Computed values

| Crystal | Symmetry | Method | ΔH_f [eV/atom] |
|---|---|---|---|
| PdMoF6 | R-3, no. 148 | r²SCAN+U | -2.25 |
| PdRhTe2 | P-3m1 | r²SCAN+rVV10 | -0.37 |
| KMnO2 | C2/m, no. 12 | r²SCAN+U | -1.94 |
| ScSbO3 | R-3, no. 148 | r²SCAN+D4 | -2.63 |